{"compound": "zinc-blende GaAs", "system": "(110) slab, slab thickness = 8.2 Å", "method": "DFT-PBE", "theoretical smallest valence-to-conduction band gap at the same k-point [eV]": 1.143, "expt.": "bulk GaAs (sphalerite, F-43m): band gap 1.43 eV (at Γ)"}
{"compound": "TaMoSe4", "space_group": "P-6m2", "method": "DFT-PBEsol", "density of states within about 0.4 eV of the Fermi energy [states/eV per atom]": 0.367}